Calculated properties

fluorinated m-HfO2(001) with a bridging-F coverage of 7.6 nm⁻², subsequently modified by exchanging O for 2 F at 0.9 nm⁻², recoil ejection of HfF from the surface, 16.03 eV recoil of HfF as a whole along the outward surface normal, with 3 Hf-O and 3 Hf-F bonds to the surface and Hf 1.70 Å below the highest atom, 1.06 nm² cell, 0 K, single trajectory by r2SCAN molecular dynamics (remark: may be off, as the trajectory didn't conserve energy well) => PE gain (t = 14.47 fs) 1.36 eV, PE gain (t = 26.7 fs) 2.47 eV, PE gain (t = 41.57 fs) 3.81 eV, PE gain (t = 59 fs) 5.87 eV, PE gain (t = 82.78 fs) 7.27 eV, PE gain (t = 107.59 fs) 8.14 eV
initially bare Si(100), with buckled dimers (p(2×2)), then modified (added HBr: 5.1 per nm²), recoil ejection of H from the surface, kick along the outward normal to the H atom, which has 1 H-Si bond to the surface and lies 1.07 Å below the highest atom, 1.18 nm² cell at 0 K, one trajectory after a recoil of 3.932 eV by r2SCAN molecular dynamics => PE gain (t = 2.04 fs) 0.86 eV, PE gain (t = 4.53 fs) 2.19 eV, PE gain (t = 8.01 fs) 3.00 eV, PE gain (t = 14.46 fs) 3.38 eV, PE gain (t = 54.9 fs) 3.66 eV, PE gain (t = 72.96 fs) 3.67 eV